DFT results

Within rev-vdW-DF2, breakdown of Mo(CO)4 already adsorbed on molybdenum (321) into Mo(CO)3* and CO* (remark: this method missed its lab check) is found to have a reaction barrier measured from the adsorbed reactant of 0.51 eV. Within RPBE//rev-vdW-DF2, the decomposition of NH$_{3}$* to NH$_{2}$* + H* over Ru(0001) in the presence of coadsorbed cyclopentadienyl (Cp) at 1.9 nm⁻² (cell cross-section 1.59 nm^2) is found to have a reaction barrier measured from the adsorbed reactant of 1.15 eV and a reverse activation barrier from the separately adsorbed products of 1.35 eV. the reaction Ir(acac)(CO)2* → Ir(CH3C(O)CC(CH3)O)(CO)2* + H* on Ir(111) precovered with 5.0 O per nm² (1.61 nm² cell, acac: acetylacetonate) was studied in optB88-vdW//rev-vdW-DF2 (remark: the same calculation in rev-vdW-DF2 missed its lab check on clean surfaces' barriers), where its reaction barrier measured from the adsorbed reactant equals 1.53 eV, its reverse activation barrier from the separately adsorbed products equals 1.55 eV and its transition-state level on the energy profile, with the gas-phase reactant as zero equals -1.00 eV.